First-principles data

Mg2CdF6 (P-31m) by a learned potential, quasi-harmonic to first order, on a structure that the potential relaxed and DFT didn't -> thermal expansion along c at 300 K by a learned potential 7.8 10⁻⁶/K
Lu2HfO5 (Cmcm) by PET-OMat, quasi-harmonic to first order, on a structure that the potential relaxed and DFT didn't -> thermal expansion along c at 300 K by a learned potential 2.0 10⁻⁶/K
In5 Na1 S3 Se5 (R3m) by a learned potential, quasi-harmonic to first order, on a structure that the potential relaxed and DFT didn't -> thermal expansion along c at 300 K by a learned potential 7.7 10⁻⁶/K
AlU3O6(OH)6 (R-3) by PET-OMat, quasi-harmonic to first order, on a structure that the potential relaxed and DFT didn't -> thermal expansion along c at 300 K by a learned potential 12.5 10⁻⁶/K
Hg1 Sc2 Se4 (Fd$\bar{3}$m) by a learned potential, quasi-harmonic to first order, on a structure that the potential relaxed and DFT didn't -> thermal expansion along c at 300 K by a learned potential 6.9 10⁻⁶/K
Mn2S3O12 (P212121) by a learned potential, quasi-harmonic to first order, on a structure that the potential relaxed and DFT didn't -> thermal expansion along c at 300 K by a learned potential 9.6 10⁻⁶/K